At the transition-state theory on r2SCAN+rVV10 (no better than guessing on published processes) level, the initial uptake of AsH3 with no inhibitor on bare Si0.5Ge0.5(100), with buckled dimers (p(2×2)) versus amorphous SiO2 with 4.1 OH per nm² (precursor pressure of 10 Pa) (remark: this method missed its lab check on sticking probabilities; first steps on ideal surfaces, not a film's selectivity; one patch of a glass that a learned potential made; the limits are for a further step that takes 1 s or no time; the slab has a lower form; this approach missed its lab check on selectivity; uptake on bare SiGe may be too low) shows a lower limit of [log10 R_uptake(bare SiGe) − log10 R_uptake(SiO2)] at 400 °C of 13.8, a lower limit of [log10 R_uptake(bare SiGe) − log10 R_uptake(SiO2)] at 500 °C of 10.4, a lower limit of [log10 R_uptake(bare SiGe) − log10 R_uptake(SiO2)] at 600 °C of 7.7, an upper bound on the base-10 logarithm of the ratio of the uptake rate on adsorbate-free SiGe to that on SiO2 at 400 °C of 20.5, an upper bound on the base-10 logarithm of the ratio of the uptake rate on adsorbate-free SiGe to that on SiO2 at 500 °C of 18.1 and an upper bound on the base-10 logarithm of the ratio of the uptake rate on adsorbate-free SiGe to that on SiO2 at 600 °C of 16.2.